First-principles data

CH2NH2* → CH2NH* + H* on the Al-terminated Ni2Al3(10-11) surface | rev-vdW-DF2 (remark: not checked against measurements) | reaction energy (each species adsorbed separately): -0.34 eV
SrTiO3 (amorphous), reaction Ti-O + NH3 → Ti-NH2 + H-O of one molecule with one Ti-O bond, one typical site, d(Ti–O) = 1.78 Å, ∠Ti–O–X = 99°, 108° and 133° to this bond, attacked Ti coordination 4 O, leaving O coordination 1 Ti + 3 Sr | PBE0-D3(BJ) on r²SCAN+rVV10 geometries (remark: a learned potential made the glass) | calculated gap of the cell at Γ (before the molecule comes): 5.25 eV | calculated gap of the cell at Γ (with the molecule beside it, before it reacts): 5.24 eV
PtAl2 (platinum dialuminide) [Fm-3m], fluorite structure, [111] tension at a constant hydrostatic pressure of 8 GPa, other stress components relaxed, stress and strain relative to the hydrostatic state | r2SCAN meta-GGA | stiffness of the softest long-wavelength acoustic wave (at 7.5% tensile strain): 9.0 GPa
ferroelectric orthorhombic hafnium dioxide, Si_Hf–C_O center, charge -1, spin 1/2, on the O site with 4 Hf at a mean 2.18 Å, about C1 symmetry, nucleus: O with 1 Si at 1.69 Å and 2 Hf at 2.07 to 2.24 Å, 2.64 Å from the atom with the most spin | HSE06 hybrid DFT (remark: this charge is never the stable one; the electron may be partly the host's own) | isotropic ¹⁷O hyperfine coupling a: -12.6 MHz | axial ¹⁷O hyperfine coupling b (A∥ = a + 2b): -4.85 MHz | quadrupole coupling eQVzz/h of ¹⁷O: 3.46 MHz | field-gradient asymmetry η: 0.73 | net spin on the atom (in its Voronoi cell): 0.030 electrons | net s spin on the atom (in its PAW sphere): 0.002 electrons
amorphous multicomponent oxide with In, Ga and Zn cations in a mole ratio of 5:1:6, H atom (neighbours In at 1.80 Å (which has 3 O), In at 2.05 Å (4 O); nearest O at 2.25 and 2.74 Å) at an O vacancy holding one H (charge -1; as H on metal; the missing O was bonded to 4 In; nearest metals In at 1.5 Å, In at 2.1 Å, In at 2.2 Å, In at 2.5 Å and Zn at 3.7 Å) | LAK on r²SCAN geometries (remark: such values missed their lab check, which had only other elements; a learned potential made the glass; it may ionize in a larger cell; metals trap two of the electrons, and in HSE06 such forms are almost never as stable as charge +1) | quadrupole coupling C_Q of ²H: 0.059 MHz | field-gradient asymmetry η: 0.13
amorphous multicomponent oxide with In, Ga and Zn cations in a mole ratio of 1:2:1, O atom (bonded to 2 In and 1 Ga at 1.82 to 2.18 Å), sample 6, generated by quenching, no defect introduced | r²SCAN with semicore states (remark: such values missed their lab check; a learned potential made the glass) | quadrupole coupling C_Q of ¹⁷O: 5.26 MHz
non-crystalline Ga-Zn oxide of metal composition Ga:Zn = 1:1, O atom (neighbours Ga at 1.85 Å (which has 4 O), Ga at 1.86 Å (4 O), Zn at 2.10 Å (3 O); 3.36 Å from the defect) at an O vacancy (charge 0; the missing O was bonded to 2 Ga and 1 Zn; nearest metals Ga at 1.6 Å, Zn at 1.7 Å, Ga at 2.8 Å, Zn at 3.0 Å and Ga at 3.2 Å), 1 eV broadening, energies calibrated against the measured ZnO peak | LAK with a full core hole on r²SCAN geometries (remark: such values missed their lab check; a learned potential made the glass) | onset of the O K-edge absorption (where the cross-section reaches 0.25 Mb): 532.11 eV | centroid of the O K-edge absorption (over 528 to 548 eV): 538.62 eV | peak energy of the O K-edge absorption (1st of 2 peaks): 534.2 eV | peak energy of the O K-edge absorption (2nd of 2 peaks): 547.4 eV
IrSi (iridium monosilicide) [Pnma], Nb diffusing interstitially, short axis b, intermediate axis a, long axis c | r2SCAN meta-GGA (remark: not checked against measurements) | migration barrier (along [010]): 1.68 eV | migration barrier (in all three dimensions): 2.06 eV | solution energy at the highest saddle (against bulk Nb): 3.82 eV | energy of the true interstitial above the lowest form, where it takes a host atom's site: 0.91 eV | migration barrier as a true interstitial, never resting on a host atom's site: 0.77 eV
gas-phase reaction Sr(allyl)2 → Sr(allyl) + allyl | a collision-limit estimate on CCSD(T)//PBE0-D3(BJ) (remark: not checked against measurements; the program warned about an electronic state) | log10 of an upper bound on the high-pressure rate constant in s⁻¹ (400 °C): 0.8
m-Hf0.5Zr0.5O2 (011) slab in vacuum (P21/c, 8 cation layers), Hf planes alternating with Zr planes, each surface with 3 excess O bound as peroxo species per 38 Å² cell | r²SCAN+rVV10 (remark: not checked against measurements) | change from the bulk in the spacing between cation layers 1 and 2 (counted from the face with the higher vacuum level): -5.8 % | change from the bulk in the spacing between cation layers 2 and 3 (counted from the face with the higher vacuum level): 0.3 % | change from the bulk in the spacing between cation layers 3 and 4 (counted from the face with the higher vacuum level): 0.5 % | change from the bulk in the spacing between cation layers 4 and 5 (counted from the face with the higher vacuum level): -0.3 % | change from the bulk in the spacing between cation layers 5 and 6 (counted from the face with the higher vacuum level): 2.2 % | change from the bulk in the spacing between cation layers 6 and 7 (counted from the face with the higher vacuum level): -0.3 %
gas-phase dissociative electron attachment e⁻ + Pd(OH)(dmap) → Pd(dmap) + OH⁻, dmap: 1-dimethylamino-2-propoxo | B2GP-PLYP-D3(BJ)//ωB97X-D3(BJ) (remark: not checked against measurements) | thermochemical threshold energy at 0 K: 1.22 eV
substitutional P on Ru sites at the RuAl(110)/TiN(111) interface (N-terminated TiN), substitutional at the Ru site under greatest compression, 1.64 nm² per solute, 13:21 supercell matching, rotation 11.3°, in-plane strain in TiN of 1.7% and -1.2% | r2SCAN meta-GGA (remark: not checked against measurements; an idealized interface, with no sites tried inside the TiN) | segregation energy from a substitutional site in bulk RuAl (negative if bound): -0.56 eV
Si(100)-(2×1), with one Cl on each dimer atom, etch step Cl(g) → Cl (on the site's own Si), with the surface's Ge-Si parted (the first reaction of Cl• near the Si-Si back bond of (*Ge)(*Si)SiCl2; once the site has reacted with 1 Cl2; Ge in place of one of the site's Si neighbours), 1.18 nm² cell | transition-state theory on HSE06-D3(BJ)//r²SCAN+rVV10 with a ωB97M-V cluster correction (remark: r2SCAN+rVV10 missed its lab check on barriers; another bond may react more easily; includes the strain of a crowded layer; its electronic state is in doubt; semilocal DFT tends to lower or remove radicals' barriers) | log10 of the rate constant of crossing the barrier in s⁻¹ (from the adsorbed state, 25 °C): 10.9 | log10 of the rate constant of crossing the barrier in s⁻¹ (from the adsorbed state, 250 °C): 11.4
4H-carborundum [P6_3mc], vanadium substitutional on Si next to Si on the C site, 4H polytype, charge -1, spin 1, on the quasi-cubic site of C and the quasi-cubic site of Si, about C3v symmetry, nucleus: Si with 4 C at 1.84 to 1.89 Å, 3.18 Å from the atom with the most spin, mean of 6 alike | PBEsol on HSE06 geometries (remark: the isotropic part lacks core polarization) | isotropic ²⁹Si hyperfine coupling a: -9.43 MHz | axial ²⁹Si hyperfine coupling b (A∥ = a + 2b): -0.59 MHz
2H-MoSe2 (P63/mmc) with 6.25% of the Se atoms replaced by F (2.0×10²¹ cm⁻³), bulk layered crystal, periodic neutral dopants, undoped r2SCAN+rVV10 lattice, site symmetry m, no SOC | LAK on r²SCAN+rVV10 geometries (remark: not checked against measurements; another form is close in energy, and other methods may prefer it) | shift on doping of the lowest level into which the conduction band edge splits (majority spin): -1.041 eV | spectral weight of the lowest level into which the conduction band edge splits (majority spin): 7 % | shift on doping of the second-lowest level into which the conduction band edge splits (majority spin): -0.117 eV | spectral weight of the second-lowest level into which the conduction band edge splits (majority spin): 34 % | shift on doping of the third-lowest level into which the conduction band edge splits (majority spin): -0.019 eV | spectral weight of the third-lowest level into which the conduction band edge splits (majority spin): 9 %
diamond-cubic germanium [Fd-3m], Mn_i, at the measured lattice, charge +2, spin 5/2, about Td symmetry, nucleus: Ge with 4 Ge at 2.45 to 2.52 Å and 1 Mn at 2.58 Å, 2.58 Å from the atom with the most spin, mean of 4 alike | r²SCAN on HSE06 geometries (remark: the isotropic part lacks core polarization) | isotropic ⁷³Ge hyperfine coupling a: 0.20 MHz | axial ⁷³Ge hyperfine coupling b (A∥ = a + 2b): 0.58 MHz
GaN (wurtzite), Li content 4.17% and Ti content 8.33% of cation sites, fully relaxed, one Ga42Ti4Li2N48 SQS, lowest unconstrained polarization switching pathway found for 48 f.u. | r2SCAN meta-GGA (remark: not checked against measurements) | switching barrier: 87.4 meV per formula unit
amorphous multicomponent oxide with In, Ga and Zn cations in a mole ratio of 1:4:1, O atom (bonded to 1 In and 2 Ga; 3.55 Å from the defect) at interstitial H (charge +1; as a hydroxyl; nearest metals Ga at 2.4 Å, Ga at 2.4 Å, Ga at 2.8 Å, Zn at 2.9 Å and Ga at 3.0 Å) | LAK on r²SCAN geometries (remark: such values missed their lab check; a learned potential made the glass) | quadrupole coupling C_Q of ¹⁷O: 5.85 MHz
gas-phase abstraction Ru(cod)(CO)3 + O → Ru(cyclo[CH2CH2CHCHCH2CHCHCH])(CO)3 + OH, cod: 1,5-cyclooctadiene | ωB97X-D3(BJ) | C-H distance (reacting bond in the first reactant): 1.10 Å | C-H Mayer bond order (reacting bond in the first reactant): 0.94 | Hirshfeld charge on the Ru in the first reactant: 0.27 e | Hirshfeld charge on the C at the reaction site in the first reactant: -0.07 e
ZrC (zirconium(IV) carbide) [Fm-3m], F trapped at a vacancy of Zr, F at Zr vacancy, 5 Zr and 2 C neighbours, host C displaced off lattice sites, vacancy formation included, F from HF releasing H2, elemental Zr reference | PBEsol on rescaled r²SCAN geometries (remark: not checked against measurements) | solution energy (without zero-point energy): 5.62 eV | solution energy (with zero-point energy from r2SCAN): 5.56 eV
CH3CH2CHCH2 adsorbed on Rh(100) | optB88-vdW//rev-vdW-DF2 (remark: the same calculation in rev-vdW-DF2 missed its lab check on binding energies) | harmonic free energy of adsorption at 10 Pa (200 °C): -0.27 eV | harmonic free energy of adsorption at 10 Pa (300 °C): 0.00 eV | harmonic free energy of adsorption at 10 Pa (400 °C): 0.26 eV
CH3NCH2 adsorbed on RuAl(110) exposing both Al and Ru atoms | rev-vdW-DF2 | zero-point energy change on adsorption: -0.01 eV | net Bader charge on the adsorbate: -0.76 e | work function change on adsorption (one adsorbate per 1.01 nm²): -0.61 eV | highest harmonic wavenumber of the adsorbate: 2990 cm-1
W–N bond scission in WO2(OH)-NHWO2OH (oxidized W nitride surface cluster) by aqueous HF in the presence of H3O⁺, microsolvated by 3 additional H2O, c(preassociated etchant) = 1 mol/L, entering ligand first adds to the metal center | ωB97M-V/SMD//B3LYP-D4 (remark: this method missed its lab check; includes the metal's uptake of water; the metal may hold too few waters; forms with a further bridge, which can be much lower, were left out) | electronic energy of the reactant complex relative to the separated reactants: -133.4 kJ/mol | electronic energy of the first transition state relative to the separated reactants (W-F forms and H transfer): -116.8 kJ/mol | electronic energy of the intermediate relative to the separated reactants (with the bond whole and a new group other than water on the metal): -176.1 kJ/mol | electronic energy of the second transition state relative to the separated reactants (W-N breaks): -142.6 kJ/mol | electronic energy of the product complex relative to the separated reactants: -237.0 kJ/mol
bare Mo(110), band of the antisymmetric Mo-N stretch of NH2 bonded to two Mo (2 modes per cell) at the reacting site after the step N2H4 → NH2* + NH2* (N2H4 dissociates at its N-N bond), 1.1 nm² cell | rev-vdW-DF2 (remark: not checked against measurements; the product may have lower forms) | infrared intensity (per cell, field normal to the surface): 0.0 km/mol
Bi/Ta(110), single adatom at a close-packed step | transition-state theory on RPBE with PBEsol's prefactor (remark: the same calculation in r2SCAN+rVV10 missed its lab check on barriers; the prefactor is assumed, and may be tenfold off) | rate per path of descending the step by exchange (25 °C): 0.00028 s⁻¹ | rate per path of descending the step by exchange (100 °C): 0.38 s⁻¹ | rate per path of descending the step by exchange (250 °C): 1500 s⁻¹ | rate per path of descending the step by exchange (400 °C): 140000 s⁻¹
a-InGaZnO4, In atom (neighbours O at 2.06, 2.08, 2.11, 2.18 and 2.18 Å; nearest metal Zn at 3.24 Å; 2.16 Å from the defect) at an O vacancy (charge +2; the missing O was bonded to 2 In and 2 Ga; nearest metals In at 2.2 Å, Ga at 2.3 Å, Ga at 2.4 Å, In at 2.7 Å and Ga at 3.3 Å) | r²SCAN ΔSCF (remark: not checked against measurements; a learned potential made the glass; without the cell's charged background, about 0.2 eV higher per unit of positive charge) | core-level In 3d binding-energy shift (relative to its element's mean in the defect-free film): 0.37 eV
the aqueous reaction H2O2 + Ge(OH)(SiH3)3 → H2O + Ge(OOH)(SiH3)3, undissociated molecules at 1 mol/L in pure water, no explicit solvent | ωB97M-V/SMD//B3LYP-D4 (remark: checked against only a few measurements) | Gibbs energy of reaction at 25 °C: 3.7 kJ/mol | electronic energy of reaction: -8.1 kJ/mol
CCHCHCC* dissociation into CHCHC* + C2* on ScSi(010) with a mixed Sc/Si termination (c < a < b) | RPBE//rev-vdW-DF2 (remark: not checked against measurements) | reaction energy (each species adsorbed separately): -0.22 eV
amorphous ZrO2 between TiN(001) electrodes with 5.2 more O per nm², O atom (bonded to 1 Ti at 1.97 Å and 2 Zr at 2.09 to 2.10 Å; 0.4 Å from the defect's centre; 2.0 Å into the amorphous ZrO2 from the electrode's outer plane) at an O vacancy (2.0 Å into the amorphous ZrO2 from the electrode's outer plane) in a stack | r²SCAN ΔSCF (remark: atoms' shifts narrowly missed their lab check; one small model of the interface; includes a wider rearrangement of the stack; atoms move off their sites; the defect has rebonded away from its first site; the oxide's binding energies are probably too high) | core-level O 1s binding energy (from the Fermi level, calibrated to one measured line): 530.42 eV
the reaction SiH3CH3* → SiH2CH3* + H* on Si-terminated CoSi2(111) precovered with 1.3 iPr-amd per nm², 1.49 nm² cell, iPr-amd: N,N'-diisopropylacetamidinate | RPBE//rev-vdW-DF2 | reverse activation barrier from the separately adsorbed products: 1.44 eV | energy of the transition state relative to the gas-phase reactant: 1.83 eV
non-crystalline In-Ga oxide of metal composition In:Ga = 1:2, O atom (bonded to 1 In and 2 Ga; 3.34 Å from the defect) at an O vacancy (charge 0; the missing O was bonded to 3 Ga; nearest metals Ga at 1.5 Å, Ga at 1.6 Å, Ga at 2.6 Å, In at 3.1 Å and Ga at 3.4 Å) | HSE06 on r²SCAN geometries (remark: such values missed their lab check; a learned potential made the glass) | quadrupole coupling C_Q of ¹⁷O: 5.65 MHz
GaN(10-10), with one NH2 on each top Ga and one H on each top N, after adsorbing 4.1 HCl per nm², removal of one surface atom as GaCl3(g), 0.99 nm² cell | r²SCAN+rVV10 (remark: not checked against measurements; an upper bound) | removal energy (at the easiest site found, with any ligands taken from the surface): 5.04 eV